Computed values

* Y3Mg2Pt3In (Amm2): r2SCAN modulus of elasticity in shear 30.4 GPa, Young's modulus of elasticity 82.5 GPa, ν 0.36, mass density 8.75 g/cm3, bulk modulus −V(∂P/∂V) 97.2 GPa, universal anisotropy index A^U 0.50
* Rb₂MnV₂O₇ (P4₂/mnm, no. 136): r2SCAN+U modulus of elasticity in shear 16.1 GPa, Young's modulus of elasticity 42.3 GPa, ν 0.31, mass density 3.34 g/cm3, bulk modulus −V(∂P/∂V) 36.8 GPa, universal anisotropy index A^U 0.23